formula  system  method  remark  work function (WF) of the surface with the adsorbed species [eV]
adsorbate-free Cu (100) facet  intact adsorbed O3, coverage 0.99 per nm²  r²SCAN on r²SCAN+rVV10 geometries  at best metastable, as a reacted form is lower  5.14
bare cubic TaN(100), distorted  intact adsorbed N2H4, coverage 0.65 per nm²  r²SCAN on r²SCAN+rVV10 geometries  the thin slab distorts; the surface is metastable, as it has a lower form  2.53
adsorbate-free W (110) facet  adsorbed product of the step NMe2* → NMe* + CH3* (earlier: NMe2 is adsorbed alone), coverage 0.88 per nm²  r²SCAN on r²SCAN+rVV10 geometries  the product may have lower forms  4.36
clean (110)-oriented NiAl surface  intact adsorbed EtNH2, coverage 1.08 per nm²  r²SCAN on r²SCAN+rVV10 geometries  -  3.59
clean NiSi(010) surface (indexed in Pnma with b as the shortest axis)  intact adsorbed GaCl3, coverage 0.89 per nm²  r²SCAN on r²SCAN+rVV10 geometries  the thin slab distorts; the surface is metastable, as it has a lower form; partly dissociated, with a bond stretched by over 18%; at best metastable, as a reacted form is lower  5.39